Calculated properties

Compound & Symmetry & Case & Theory & Remark & Result \\
\hline
hydrolysis of the Zr–O bond in the ZrO2 cluster model Zr(OH)3-OZr(OH)3 by H2O in aqueous solution & - & 1 further explicit water, in pure water, hydrolysis & ωB97M-V/C-PCM//B3LYP-D4 & this method missed its lab check; the change with temperature is unreliable; the metal has fewer neighbors than in many solids, so may react far more easily than its film; the metal may hold too few waters; ωB97M-V's barriers on metals are below measured ones; forms with a further bridge, which can be much lower, were left out & log10 of the Eyring rate per bond in s⁻¹ (80 °C, in pure water) 4.8; log10 of the Eyring rate per bond in s⁻¹ (160 °C, in pure water) 6.4 \\
added Ta atom in a-W50Si20N30 & - & relaxed from the largest voids, mean over sites & r2SCAN & not checked against measurements; a learned potential made the glass; an estimate, as the glass settled further at some sites & solution energy (against bulk Ta) -0.97 eV \\
amorphous oxide with a metal composition of In:Ga:Zn = 2:3:1 & - & Ga atom (bonded to 4 O; 2.59 Å from the defect) at interstitial H (charge +1; as a hydroxyl; nearest metals Ga at 2.4 Å, Ga at 2.6 Å, In at 2.7 Å, Ga at 2.8 Å and Ga at 3.0 Å) & r2SCAN & not checked against measurements; a learned potential made the glass; without the cell's charged background, about 0.2 eV higher per unit of positive charge; with the core hole its sign may differ & initial-state Ga 1s binding-energy shift (relative to its element's mean in the defect-free film) 0.11 eV; initial-state Ga 1s binding-energy shift (relative to the same atom without the defect) 0.03 eV \\
stibnite antimony(III) sulfide & Pnma & Sb-site Au, on the 4c site with 6 S neighbours at a mean 2.84 Å, with the pure elements as reservoirs & r2SCAN+rVV10 with HSE06 band edges & not checked against measurements & formation energy with Fermi level in mid gap 1.28 eV; most stable charge with Fermi level in mid gap -2 e \\